Compound & Theory & Remark & log10 of the forward rate constant in s⁻¹ at 200 °C & log10 of the forward rate constant in s⁻¹ at 300 °C & log10 of the forward rate constant in s⁻¹ at 400 °C & log10 of the site-normalized backward rate constant in s⁻¹ at unit coverages, 300 °C & log10 of the reaction probability per incident gas molecule at 300 °C \\
\hline
Cl-transfer step from adsorbed SiH$_{2}$Cl$_{2}$ to the Mo(110) surface, SiH$_{2}$Cl$_{2}$* → SiH$_{2}$Cl* + Cl* & harmonic transition-state theory on RPBE//rev-vdW-DF2 & it probably has a faster way to split & 12.5 & 12.6 & 12.6 & 4.3 & 0.0 \\